First-principles data

| Crystal | Space group | Method | Remark | Energy of mixing from Sn3N4 and Ge3N4 in the P63/m structure [meV/atom] |
|---|---|---|---|---|
| monoclinic SnGe2N4 | P21/m | B3LYP | doubtful: it includes the strain energy of another functional's geometry | 37.42 |
| Sn5GeN8 | Pm | GGA-PBEsol | doubtful: the cell and its end members may not have kept one structure | 28.95 |